DFT results

The B_i⁰ defect in ω-tungsten diboride (48-atom supercell, B-rich conditions) was studied in r2SCAN+rVV10 (remark: doubtful: it includes the strain energy of another functional's geometry), where its formation energy E_f equals 3.4 eV. Within DFT-r2SCAN, the Vac_Ti⁰ defect in TiHfSi4 (space group Amm2) (vs. pure elements, 30 atoms/cell) (remark: doubtful: it includes the strain energy of another functional's geometry) is found to have a formation energy E_f of 2.8 eV. The Se_S⁰ defect in ZnCdSSe (space group P3m1) (vs. pure elements, 36 atoms/cell) was studied in DFT-r2SCAN (remark: doubtful: it includes the strain energy of another functional's geometry), where its formation energy E_f equals 0.0 eV. Within r2SCAN+D3(BJ)-ATM+SOC, a neutral S vacancy (site 1 of 3) in W2S3Se (space group P3m1) (24-atom cell, from the pure elements) (remark: doubtful: it includes the strain energy of another functional's geometry) is found to have a formation energy E_f of 3.4 eV. Within DFT-r2SCAN, the Vac_Li⁰ defect in lithium fluoride (LiF) (space group Fm-3m) (54-atom supercell, Li-rich conditions) (remark: doubtful: it includes the strain energy of another functional's geometry) is found to have a formation energy E_f of 7.3 eV. The Vac_B⁰ defect (site 2 of 2) in NiCoB2 (space group Amm2) (vs. pure elements, 24 atoms/cell) was studied in DFT-PBE, where its formation energy E_f equals 0.6 eV. Within DFT (LDA), the Vac_S⁰ defect in a sheet of Al2SeS (vs. pure elements, 36 atoms/cell) (remark: doubtful: it includes the strain energy of another functional's geometry) is found to have a formation energy E_f of 3.8 eV. A neutral Ga vacancy in GaAlNP (space group P3m1) (36-atom cell, from the pure elements) was studied in PET-OMat-S (machine-learned potential), where its formation energy E_f equals 3.2 eV. The B_i⁰ defect in rock-salt hafnium nitride (space group Fm-3m) (32-atom supercell, N-rich conditions) was studied in DFT-PBEsol (remark: doubtful), where its formation energy E_f equals 3.9 eV. Within DFT (LDA), the Vac_Al⁰ defect (11-fold site) in Al3AuCo (space group P3m1) (vs. pure elements, 30 atoms/cell) is found to have a formation energy E_f of 2.3 eV. The Vac_S⁰ defect (site 4 of 5) in ZrHf3S5Se3 (space group Pm) (vs. pure elements, 24 atoms/cell) was studied in PW91 (remark: doubtful: it includes the strain energy of another functional's geometry), where its formation energy E_f equals 3.8 eV. A neutral Ru vacancy in BaCuRuAs2 (space group I-4m2) (25-atom cell, from the pure elements) was studied in PET-OMat-S (machine-learned potential), where its formation energy E_f equals 0.4 eV. The N_i⁰ defect in Al4Sr (space group I4/mmm) (25-atom supercell, Sr-rich conditions) was studied in LAK (remark: doubtful: it includes the strain energy of another functional's geometry), where its formation energy E_f equals -0.9 eV. Within LAK, the Vac_Ru⁰ defect in FeSi-type ruthenium monosilicide (32-atom supercell, Si-rich conditions) (remark: doubtful: it includes the strain energy of another functional's geometry) is found to have a formation energy E_f of 0.5 eV. Within PBE+D3, a neutral Si vacancy in LuSi2 (space group P6/mmm) (36-atom cell, Si-rich) (remark: doubtful: it includes the strain energy of another functional's geometry) is found to have a formation energy E_f of -0.5 eV. A neutral Ti-on-Hf antisite in Hf2TiC3 (space group P-3m1) (24-atom cell, from the pure elements) was studied in DFT-r2SCAN, where its formation energy E_f equals 0.5 eV.